[DFT-HSE06] V_O with 2 added F near the a-HfO2/a-In2O3 interface, 2.0 Å into the amorphous HfO2 from interface 1 (remark: one site in one model): net spin moment of the cell at charge +1 = 1 Bohr magnetons, largest local magnetic moment by Hirshfeld analysis, on O, charge state +1 = 0.72 Bohr magnetons
[PBE0-D3(BJ)/SMD//B3LYP-D4 with no outer waters] ligand substitution [Co(H2O)6]²⁺ + CH3S⁻ ⇄ [Co(CH3S)(H2O)5]⁺ + H2O in aqueous medium, ligand, in any protonation state: methanethiolate (remark: the same calculation in ωB97M-V/SMD missed its lab check; the method's mean absolute error on like measurements is 8.8 log units): decadic logarithm of the complexation constant at 25 °C = 14.9
[HSE06 ΔSCF on r2SCAN+rVV10 geometries] non-crystalline SiO2 carrying 4.1 OH per nm² of surface, O atom (in ClH2OSi; bonded to H and Si; donating an H bond to O) of the adsorbed product of the step O-SiHCl2* + H2O → O-SiHCl(OH)* + HCl (earlier: SiHCl3 binds at O-H and loses Cl as HCl), coverage 0.69 per nm² (remark: not checked against measurements; one small patch, and a learned potential made the glass; the surface is metastable, as it has a lower form; the product may have lower forms): O 1s CLS relative to O coordinated to 2 H in an isolated H2O molecule = -1.65 eV
[HSE06 ΔSCF on r2SCAN geometries] melt-quenched amorphous InGaZnO4 (quench rate 3 K/ps), Zn atom (with a share of the trapped electrons; neighbours O at 1.98, 2.01 and 2.08 Å; nearest metal Ga at 2.50 Å; 1.42 Å from the defect) at an O vacancy holding one H (charge -1; as H on metal; the missing O was bonded to 2 Ga and 1 Zn; nearest metals Zn at 1.4 Å, Ga at 1.4 Å, Ga at 2.0 Å, Zn at 3.4 Å and Zn at 3.7 Å) (remark: not checked against measurements; a learned potential made the glass; it may ionize in a larger cell; metals trap two of the electrons, and in HSE06 such forms are almost never as stable as charge +1; without the cell's charged background, about 0.2 eV higher per unit of positive charge): ΔBE(Zn 2p) relative to the Zn mean in the defect-free film = -0.42 eV
[optB88-vdW//r2SCAN+rVV10] amorphous Al2O3 with 7.2 OH per nm², reaction Mo(CO)6 → Mo(CO)5* + CO at a full inhibitor layer of (dimethylamino)dimethyl(octyl)silane (bound by SiMe2(nOct)(NMe2) + H* → SiC10H23* + C2H7N; 2.7 per nm²), less one molecule per cell,, 1.11 nm² cell (remark: not checked against measurements; one patch of a glass that a learned potential made; the separated products may be too high; the slab has a lower form): ΔE, separated reactants → separated products = 0.85 eV
[DFT-PBEsol] RhAl (space group Pm-3m), antisite disorder, long-range order parameter 0.51, where 1 is ordered and 0 random (remark: the lattice partly rebuilt itself on relaxing; a cell changed shape, which a film might not allow; not fully relaxed): electronic density of states at the Fermi energy, N(EF) = 0.49 states/(eV atom), total energy per atom referenced to the perfect lattice = 0.398 eV per atom
[DFT-PBEsol] Ru (space group P6_3/mmc), open ledge with line direction [1-100] on the (0001)-oriented surface, unreconstructed, one layer high, from the vicinal (1 1 -2 14) surface with terraces 9.4 Å wide, mean of two alternating steps: relaxation-induced lowering of the step energy E_step per repeat unit along the edge = 209 meV, number of extra broken bonds per step period relative to the terraces (3.15 Å cutoff) = 4, unit cell length along the step edge = 4.65 Å, step height = 2.12 Å
[r2SCAN+rVV10] HfO2 + 3.12 at.% Ti (cation basis), orthorhombic Pbca, antipolar, stress-free, one quasi-random Hf31TiO64 cell (remark: not checked against measurements): short lattice constant of the pseudocubic cell = 4.982 Å, intermediate edge length of the pseudocubic cell = 5.040 Å, largest pseudocubic lattice parameter = 5.212 Å
[transition-state theory on rev-vdW-DF2//r2SCAN+rVV10 (no better than guessing on published processes)] bare Mo(110) versus amorphous SiO2 with 4.1 OH per nm², initial uptake of Mo(C6H6)2 after the inhibitor acetic acid (100 Pa; a layer with a one-molecule gap in each cell wherever it stays), precursor at 10 Pa (remark: this method missed its lab check on sticking probabilities; first steps on ideal surfaces, not a film's selectivity; one patch of a glass that a learned potential made; the slab has a lower form; this approach missed its lab check on selectivity; uptake on SiO2 is rough): orders of magnitude by which uptake on Mo(110) is faster than on SiO2 at 150 °C = 19.3
[transition-state theory on r2SCAN+rVV10 with PBEsol's prefactor] a single Cu adatom on Rh(111) under 1.5% of biaxial tension (remark: not checked against measurements; the slab's magnetism may be an artefact; only a scale, as the barrier is under 3 kT): single-path hopping rate in the most favourable direction at 250 °C = 1.3e+11 s⁻¹, single-path hopping rate in the most favourable direction at 400 °C = 2.4e+11 s⁻¹
[DFT (LDA)] anatase TiO2 co-doped with 1 Be and 2 Ta on Ti sites per 16 formula units, lowest arrangement found, stress-free, space group P1, the ideal anatase cell's axes a ≤ b (remark: the same calculation in r2SCAN+rVV10 missed its lab check; the cell is polar, so this may be a frozen ferroelectric's response): frequency of the soft mode polarized along a = 245 1/cm, soft phonon frequency for polarization along b = 253 1/cm, soft-mode frequency along the c axis = 338 1/cm, Δε_soft/ε_ion along a = 0.09, soft-mode dielectric strength normalised to the sum over all polar phonons (E ∥ b) = 0.18, ratio of the soft-mode dielectric strength to the ionic permittivity along c = 0.19
[DD-PBE0 on r2SCAN+rVV10 geometries] perovskite CaTiO3 with 7 Sn for Ti in 8 formula units, one quasi-random cell, stress-free, space group P-1 (remark: not checked against measurements): computed E_gap = 5.11 eV
[r2SCAN+rVV10] polar orthorhombic (Pca21) ZrO2 with Ba on 6.25% of the cation sites and compensating vacancies on 3.12% of the O sites, (001) film at 0% biaxial strain, one quasi-random Zr30Ba2O62 cell (remark: not checked against measurements): a lattice parameter = 5.315 Å, unit-cell parameter b = 5.056 Å, c = 5.143 Å
[ωB97M-V//ωB97X-D3(BJ)] gas-phase ion-pair process e⁻ + MgI(OH) → MgI⁺ + OH⁻ + e⁻ (remark: not checked against measurements): reaction threshold energy from thermochemistry at 0 K = 10.28 eV
[PBEsol + a wind-force scattering model] Mo (space group Im-3m), impurity-diffusion jump of one copper atom into a neighboring molybdenum vacancy, 2.73 Å jump with fractional vector 0.5, 0.5, 0.5 (remark: the same calculation in r2SCAN missed its lab check; its sign is often wrong in transition metals): electron-wind coefficient K = Z*_wind ρ for current along the jump (negative for a push along the electron flow) = -41 μΩ cm
[DFT-r2SCAN] Hf0.5Zr0.5O2 + 6.25 at.% Ge (cation basis), orthorhombic Pbca, antipolar, clamped to the polar phase's (001) plane at 0% biaxial strain, in its own lowest orientation, one quasi-random Hf15Zr15Ge2O64 cell (remark: not checked against measurements): energy above the polar Pca2_1 film = 27.0 meV per formula unit
[DFT-HSE06] wurtzite ZnO (space group P63mc), Br on O's site (remark: a further charge may be stable; this method missed its lab check): highest stable charge q = 1 e, q_min (lowest stable charge state) = 0.00 e
[rev-vdW-DF2//r2SCAN+rVV10] WF6 precursor or reactant on an unpassivated monoclinic HfO2(001) surface, coverage 0.95 per nm², reacted: split into WOF5 (with O from the surface, on Hf) and F (on Hf), 1 W-F bond opened (remark: not checked against measurements; the surface is metastable, as it has a lower form; other products may be lower): E_ads for reactive adsorption from the gas phase (negative if exothermic) = -3.37 eV
[HSE06-D3//r2SCAN+rVV10] AlMe3 adsorbed on hydroxylated MgO(111), with 13.1 bridging OH per nm², coverage 1.09 per nm², intact (remark: not checked against measurements): adsorption energy relative to half a TMA dimer in the gas phase = -1.35 eV
[B2GP-PLYP-D3(BJ)//ωB97X-D3(BJ)] the gas-phase dissociative ionization e⁻ + NbCl4(SMe) → NbCl4 + SMe⁺ + 2 e⁻ (remark: not checked against measurements): reaction threshold energy from thermochemistry at 0 K = 11.43 eV
[ωB97M-V/SMD//B3LYP-D4] second transition state in the aqueous oxidation of the Si-Ge bond of Si(GeH3)(OH)2-GeH3 (a cluster model of SiGe) by HOCl, 3 further explicit waters, etchant at 1 mol/L, multistep oxidation; at this point: Ge-O forms, Si-Ge breaks and O-Cl breaks: Si–Ge(leaving group) Wiberg bond index = 0.74, charge of the central Si in Knizia's intrinsic atomic orbital scheme = 1.24 e, q_IAO(leaving Ge) = 0.14 e
[PBE0-D3(BJ)//ωB97X-D3(BJ)] gaseous LuF3, name: lutetium trifluoride (remark: not checked against measurements): vertical ionization energy = 12.99 eV, ionization energy (adiabatic) = 12.33 eV, vertical EA = 1.06 eV, adiabatic electron affinity (AEA) = 1.27 eV, vertical detachment energy (VDE) of the anion = 1.47 eV
[scalar-relativistic LDA] Nb + Cs system (two neutral atoms in free space), lowest electronic state found, relative to the separate atoms (remark: not checked against measurements): potential energy of interaction with the atoms 1.4 Å apart = 56.56 eV, potential energy of interaction with the atoms 1.5 Å apart = 37.58 eV, potential energy of interaction with the atoms 1.6 Å apart = 24.79 eV, potential energy of interaction with the atoms 1.8 Å apart = 10.22 eV, potential energy of interaction with the atoms 2 Å apart = 3.572 eV, potential energy of interaction with the atoms 2.2 Å apart = 0.735 eV
[harmonic transition-state theory on RPBE//rev-vdW-DF2] the reaction Si2H6* + Cl* → SiH3SiH2* + HCl* on Si-terminated C54-TiSi2(111) (remark: only an estimate, as no saddle converged): common logarithm of the rate constant of the forward reaction in s⁻¹ per site, at 200 °C and unit coverages = 1.1, common logarithm of the rate constant of the forward reaction in s⁻¹ per site, at 300 °C and unit coverages = 3.2, common logarithm of the rate constant of the forward reaction in s⁻¹ per site, at 400 °C and unit coverages = 4.6, log10 of the reverse rate constant in s⁻¹ at 300 °C, per site at unit coverages = 6.4
[harmonic transition-state theory on optB88-vdW//rev-vdW-DF2] elementary step SiCl2SiCl3* → SiCl3* + SiCl2* on CoSi(100) with mixed Co/Si termination (remark: the same calculation in rev-vdW-DF2 missed its lab check on barriers; the saddle has no imaginary mode on a rigid slab; the barrier may be far too high, as the path may not begin at the reactant's lowest pose): log10 of the reverse rate constant in s⁻¹ at 300 °C, per site at unit coverages = 7.2
[RPBE//rev-vdW-DF2] decomposition of surface-bound Al(CH3)Cl2 to surface-bound Al(CH3)Cl and chlorine adatom on Ni(111) (remark: a bond is so stretched that an adsorbate may be little more than its pieces): activation barrier relative to the adsorbed reactant = 0.02 eV
[BEEF-vdW on rescaled rev-vdW-DF2 geometries] Ti in place of one Ta atom 4.2 Å below the Si-terminated TaSi2(10-12) surface (remark: the same calculation in rev-vdW-DF2 missed its lab check on pure metals): substitution energy of Ti for Ta relative to bulk Ti and bulk Ta = -0.17 eV
[DFT-PBEsol] ferroelectric orthorhombic (Pca2_1) ZrO2 with 3.12% uncompensated oxygen vacancies (per O site), (001) film at -2% biaxial strain, Zr32O62 cell, single domain, axis 1 the long one and 3 along the polarization as counted from fluorite (remark: not checked against measurements): d33,eff of a clamped film along the film normal = -3.72 pm/V
[HSE06 on r2SCAN+rVV10 geometries] an α-In2Se3-type monolayer of Ga2S3, at +2% biaxial strain, relaxed from a polar start, fourfold metal below and sixfold above (remark: not checked against measurements): computed E_gap = 2.57 eV
[r2SCAN-D4//ωB97X-D3(BJ)] the gas-phase oxidative addition Ir(acac)(cod) + H2 → IrH2(acac)(cod), acac: acetylacetonate, cod: 1,5-cyclooctadiene (remark: the same calculation in ωB97M-V missed its lab check on activation energies): enthalpy barrier at 298 K with respect to the free reactants on the singlet potential energy surface = 45.1 kJ/mol
[DFT-PBEsol] tetragonal (P42/nmc) ZrO2 with Y on 12.5% of the cation sites and compensating vacancies on 3.12% of the O sites, with the dopants filling adjacent cation planes in turn, normal to the polar phase's a axis, stress-free, Zr28Y4O62 cell: short lattice constant of the pseudocubic cell = 5.099 Å, intermediate edge length of the pseudocubic cell = 5.126 Å, largest pseudocubic lattice parameter = 5.156 Å
[ωB97M-V/SMD//B3LYP-D4] second intermediate in Si–N bond cleavage of Si(CH3)2(NH2)-NHSiH3 (SiCN cluster model) by H3PO4 in water, 3 further explicit waters, etchant at 1 mol/L, associative path; at this point: adduct: Si–N(leaving group) Wiberg bond index = 0.38, charge of the central Si in Knizia's intrinsic atomic orbital scheme = 1.59 e, q_IAO(leaving N) = -0.94 e, Wiberg bond index of the newly formed Si–O bond = 0.66